formula	system	method	remark	result
NF3 adsorbate on a clean AlN(10-10) substrate	molecularly adsorbed at 1.08 per nm²	HSE06-D3//r2SCAN+rVV10	not checked against measurements; at best metastable, as a reacted form is lower in r2SCAN+rVV10	electronic adsorption energy ΔE_ads, exothermic negative -0.47 eV
SiHCl3/Rh(211)	-	rev-vdW-DF2	this method missed its lab check; some starts fell apart, so it may be short-lived	adsorbate binding energy (negative = attractive) -0.93 eV; formation energy w.r.t. HCl(g) + SiH4(g) + H2(g) -3.35 eV
WOCl4 adsorbate on a clean TiN(100) substrate	molecularly adsorbed at 0.86 per nm²	r2SCAN+rVV10	this method missed its lab check	electronic adsorption energy ΔE_ads, exothermic negative -5.09 eV
H2 adsorbed on Ir(111) with an Si precoverage of 16.5 nm⁻²	lateral cell area: 1.03 nm²	rev-vdW-DF2	this method missed its lab check on clean surfaces; the surface itself rearranges; the layer has a lower arrangement that the search missed; the layer is metastable	adsorbate binding energy (negative = attractive) -0.11 eV; ΔE_ads relative to the clean surface (positive = weaker adsorption) -0.07 eV
Hf(NMe2)4 adsorbed on fluorinated wurtzite ZnO(10-10), with 11.9 F per nm²	molecularly adsorbed at 0.50 per nm²	r2SCAN+rVV10	not checked against measurements; the surface is metastable, as it has a lower form; a bond of the surface opens	electronic adsorption energy ΔE_ads, exothermic negative -2.94 eV
Sn(NMe2)4 adsorbed on hydroxylated monoclinic HfO2(-111), with 2.3 terminal OH, 2.3 bridging OH and 2.3 H2O per nm²	molecularly adsorbed at 0.76 per nm²	r2SCAN+rVV10	not checked against measurements; at best metastable, as a reacted form is lower in r2SCAN+rVV10; a bond of the surface opens	electronic adsorption energy ΔE_ads, exothermic negative -1.61 eV
WOCl4 on beta-Si3N4 (0001) having 6.0 NH2/nm² plus 6.0 NH/nm²	molecularly adsorbed at 0.67 per nm²	RPBE-D3//r2SCAN+rVV10	not checked against measurements; the gap nearly closes, so it's sensitive to the cell and method	electronic adsorption energy ΔE_ads, exothermic negative -1.25 eV
AlMe3 adsorbed on amorphous SiO2 with 4.1 F per nm²	molecularly adsorbed at 0.69 per nm²	rev-vdW-DF2//r2SCAN+rVV10	not checked against measurements; one small patch, and a learned potential made the glass; counts from the monomer, though the vapour can be largely dimers; the surface is metastable, as it has a lower form; at best metastable, as a reacted form is lower in r2SCAN+rVV10	electronic adsorption energy ΔE_ads, exothermic negative -0.47 eV
CH4 adsorbed on Mo(321) with an C precoverage of 5.4 nm⁻²	lateral cell area: 1.11 nm²	RPBE//rev-vdW-DF2	the same calculation in rev-vdW-DF2 missed its lab check on clean surfaces; the surface itself rearranges; the layer rearranges into a lower form than its reference; the layer has a lower arrangement that the search missed	adsorbate binding energy (negative = attractive) -0.04 eV
WO2 adsorbed on Si-terminated tetragonal WSi2(112)	-	RPBE//rev-vdW-DF2	the same calculation in rev-vdW-DF2 missed its lab check; the surface itself rearranges	adsorbate binding energy (negative = attractive) -4.90 eV; formation energy E_f with respect to solid tungsten and gaseous H2O and H2 -1.11 eV
SiH(NMe2)3 adsorbed on hydroxylated anatase TiO2(001), with 4.7 terminal OH per nm²	molecularly adsorbed at 0.78 per nm²	HSE06-D3//r2SCAN+rVV10	not checked against measurements; the real surface's reconstruction is left out; at best metastable, as a reacted form is lower in r2SCAN+rVV10	electronic adsorption energy ΔE_ads, exothermic negative -1.10 eV
atomic Cl adsorbed on bare rutile GeO2(110)	coverage of 0.93 × 10¹⁴ cm⁻²	ωB97M-V//r2SCAN+rVV10	not checked against measurements; depends on the slab's thickness	electronic adsorption energy ΔE_ads, exothermic negative -0.75 eV; adsorption energy per half Cl2 molecule consumed, free Cl2 as reference 0.50 eV
NH2 adsorbed on bare Ru(0001)	coverage 0.99 per nm², intact	RPA@PBEsol//r2SCAN+rVV10	-	electronic adsorption energy ΔE_ads, exothermic negative -3.02 eV
CoCp2 adsorbed on Si(100)-(2×1), with one H on each dimer atom	molecularly adsorbed at 0.85 per nm²	HSE06-D3//r2SCAN+rVV10	not checked against measurements; the gap nearly closes, so it's sensitive to the cell and method	electronic adsorption energy ΔE_ads, exothermic negative -0.59 eV
SiI2 adsorbed on Si-terminated Mo3Si(110)	-	rev-vdW-DF2	this method missed its lab check; some starts fell apart, so it may be short-lived	adsorbate binding energy (negative = attractive) -2.97 eV; formation energy w.r.t. HI(g) + SiH4(g) + H2(g) -3.05 eV
BuOH adsorbed on bare β-Mo2N(001)	coverage 0.69 per nm², intact	r2SCAN+rVV10	this method missed its lab check; the surface is metastable, as it has a lower form	electronic adsorption energy ΔE_ads, exothermic negative -1.40 eV
GeH4 adsorbed on bare Cu(111)	coverage 1.14 per nm², intact	r2SCAN+rVV10	this method missed its lab check; at best metastable, as a reacted form is lower in r2SCAN+rVV10	electronic adsorption energy ΔE_ads, exothermic negative -0.37 eV
NH2 adsorbed on Ge(100)-(2×1), with one H on each dimer atom	coverage 0.78 per nm², intact	r2SCAN+rVV10	not checked against measurements; at best metastable, as a reacted form is lower in r2SCAN+rVV10; a bond of the surface opens	electronic adsorption energy ΔE_ads, exothermic negative -1.28 eV
HN(CH3)2 on the Co/Si-terminated (110) surface of CoSi2	-	rev-vdW-DF2	this method missed its lab check	adsorbate binding energy (negative = attractive) -1.25 eV; formation energy w.r.t. CH4(g) + NH3(g) + H2(g) 0.64 eV
NF3 on the bare (111) surface of bixbyite Y2O3	molecularly adsorbed at 0.52 per nm²	HSE06-D3//r2SCAN+rVV10	not checked against measurements; at best metastable, as a reacted form is lower in r2SCAN+rVV10	electronic adsorption energy ΔE_ads, exothermic negative -0.37 eV
Hf(NEtMe)4 adsorbed on bare InP(110)	molecularly adsorbed at 0.68 per nm²	r2SCAN+rVV10	this method missed its lab check	electronic adsorption energy ΔE_ads, exothermic negative -2.15 eV
Si(nPr)(OMe)3 adsorbed on bare Cu2O(111)	coverage 0.81 per nm², intact	rev-vdW-DF2//r2SCAN+rVV10	not checked against measurements	electronic adsorption energy ΔE_ads, exothermic negative -1.58 eV
adsorbed Al(CH3CH(CH2)CH3)I2 on γ-TiAl(110) with Al termination	-	optB88-vdW//rev-vdW-DF2	the same calculation in rev-vdW-DF2 missed its lab check; some starts fell apart, so it may be short-lived	adsorbate binding energy (negative = attractive) -2.01 eV; formation energy relative to Al(s), CH4(g), HI(g) and H2(g) -1.63 eV
ZrCp(NMe2)3 adsorbed on 4H-SiC(0001), with one H on each top Si atom	molecularly adsorbed at 1.02 per nm²	RPBE-D3//r2SCAN+rVV10	not checked against measurements	electronic adsorption energy ΔE_ads, exothermic negative -0.66 eV
SiMe3Cl adsorbed on bare α-Al2O3(0001)	molecularly adsorbed at 0.73 per nm²	RPBE-D3//r2SCAN+rVV10	not checked against measurements; at best metastable, as a reacted form is lower in r2SCAN+rVV10	electronic adsorption energy ΔE_ads, exothermic negative -1.07 eV
CF2 adsorbed on Si0.5Ge0.5(100)-(2×1), with one H on each dimer atom	coverage 0.82 per nm², intact	RPA+rSE@PBEsol//r2SCAN+rVV10	not checked against measurements; probably bound too strongly, as single excitations are large; one random arrangement of the alloy; at best metastable, as a reacted form is lower in r2SCAN+rVV10	electronic adsorption energy ΔE_ads, exothermic negative -0.18 eV
Al(C2H5)2(acac) adsorbed on Al/Co-terminated CoAl(110)	acac: acetylacetonate	r2SCAN+rVV10//rev-vdW-DF2	the same calculation in rev-vdW-DF2 missed its lab check; the program warned about an electronic state; the slab's lower magnetic state isn't used	adsorbate binding energy (negative = attractive) -2.20 eV; formation energy relative to Al(s), CH4(g), H2O(g) and H2(g) 4.95 eV
NH3 adsorbate on RuAl(100), Al-terminated	-	rev-vdW-DF2	this method missed its lab check	adsorbate binding energy (negative = attractive) -0.91 eV
C2H6 on the Hf/N-terminated (100) surface of HfN	-	rev-vdW-DF2	this method missed its lab check; the program warned about an electronic state	adsorbate binding energy (negative = attractive) -0.30 eV; formation energy w.r.t. CH4(g) + H2(g) 0.41 eV
trimethyl(pyrrolidino)silane adsorbed on bare RuO2(110)	molecularly adsorbed at 0.85 per nm²	vdW-DF2	the same calculation in r2SCAN+rVV10 missed its lab check; at best metastable, as a reacted form is lower in r2SCAN+rVV10	electronic adsorption energy ΔE_ads, exothermic negative -1.35 eV
CH2CNH adsorbed on Si-terminated TaSi2(10-12)	-	r2SCAN+rVV10//rev-vdW-DF2	the same calculation in rev-vdW-DF2 missed its lab check	adsorbate binding energy (negative = attractive) -2.65 eV; formation energy w.r.t. CH4(g) + NH3(g) + H2(g) 2.12 eV
BCl3 on hydroxylated bixbyite In2O3(111) with 3.4 bridging OH per nm²	molecularly adsorbed at 0.56 per nm²	ωB97M-V//r2SCAN+rVV10	not checked against measurements	electronic adsorption energy ΔE_ads, exothermic negative -2.58 eV